Crystal	Symmetry	Theory	Nearest-neighbour V–Rh distance [Å]	Nearest-neighbour Rh–Sb distance [Å]
Rh5V4Sb5	I-4, tetragonal	r²SCAN	2.48	2.56